Computed values

We ran SevenNet-l3i5 (machine-learned potential) on argutite (germanium dioxide) (uniaxial ε_[001] = +1.6%, ε⊥ = 0) and found that its strain energy is 3.692 meV per atom and its applied uniaxial stress (σ > 0 for tension) is 7.462 GPa. We ran rev-vdW-DF2 on STeTl (#1) and found that its formation energy from the elements is -0.25 eV per atom.